Computed values

rev-vdW-DF2 run on adsorbate-free TiN(100), ordered monolayer of the phosphonic acid C12H27O3P (R-PO(OH)2 → RPO3H* + ½ H2, R = dodecyl), areal density 4.48 nm⁻², 2-molecule supercell (remark: not checked against measurements) finished: monolayer formation energy per molecule from the uncoated substrate and the vapor (negative values favorable) = -4.01 eV, reaction energy per unit area relative to the uncoated surface and gas-phase molecules (negative = favorable) = -18.0 eV/nm², bare-surface work function Φ_0 = 3.19 eV